Simulation summary

* tetragonal HfZrTi2As2 (space group I4mm, tetragonal): HSE theoretical band gap 0.00 eV
* trigonal Hg3In2GaTe3I3 (space group P31m, trigonal): HSE06+D3(BJ) theoretical band gap 1.49 eV